Computed values

Compound, Space group, Method, Remark, ΔH_f [eV/atom]
Cd4HgS3Se2, No. 44, DFT (r2SCAN), -, -0.7
AlGa2ZnBa, No. 119, BLYP, doubtful: it includes the strain energy of another functional's geometry, -0.4
AlNiCo2, No. 123, DFT-LDA, -, -0.3
ZnTaNi2, P4/mmm, hybrid DFT (HSE06), -, -0.2
Ga2Pt2ScMg, No. 164, hybrid DFT (HSE06), doubtful: it includes the strain energy of another functional's geometry, -1.0
AlHgZr2, No. 65, RPA@r²SCAN, -, -0.4
SnPbS2, No. 123, DFT (PBEsol), -, -0.5
AuCoLa2Mg, No. 123, DFT (r2SCAN), -, -0.3
NbHfS4, No. 164, hybrid DFT (HSE06), doubtful: it includes the strain energy of another functional's geometry, -1.4
Al5Ni6Si, No. 65, DFT (PBEsol), -, -0.7
TiSi2O6, No. 21, DFT (r2SCAN), -, -3.1
Sc2BiSe, Pmmn, PET-MAD-S 1.6 (machine-learned potential), -, -1.3
GeSe3, No. 11, DFT-LDA, -, -0.1
MgZnAsO4F, No. 15, DFT (PBEsol), -, -1.9
GaMo, No. 221, MACE-MPA-0 (machine-learned potential), -, 0.1
CuLiS, No. 62, DFT (r2SCAN), doubtful: it includes the strain energy of another functional's geometry, -0.8